Computed values

Q: What does HSE06 give for Se-site As in SrLaAgSeTe₂ [Cmcm] (1 in 6) (remark: doubtful)?
A: The total spin moment per cell is 0.002 Bohr magnetons and the largest atomic spin magnetic moment is 0.002 Bohr magnetons.